Calculated properties

## Y₇ScIn₄N₁₂ (I4/mmm)
PBEsol results
formation energy: -1.15 eV per atom

## Ta₈N₅ (P4/mmm)
AM05 results
remark: doubtful: it includes the strain energy of another functional's geometry
formation energy: -1.07 eV per atom